1. α-cristobalite SiO2(101) with 4.9 single silanols per nm², band of the O-H stretch of OH bonded to Si (one mode per cell) at the reacting site after the step Hf-O-H* + ZrCl4 → Hf-O-ZrCl3* + HCl (earlier: HfCl4 binds at O-H and loses Cl as HCl, then H2O replaces the grafted group's Cl with OH, releasing HCl (three times)), 1.6 nm² cell: r²SCAN+rVV10 (remark: the product may have lower forms) mean length of the stretching bonds 0.962 Å, Cartesian force constant between the bond's two atoms (along the bond) 49.9 eV/Å²